Computed values

Task: estimate the HISS result for InHCl (I4/mmm) (at a pressure of 6 GPa).
Answer: volume 18.9 Å³ per atom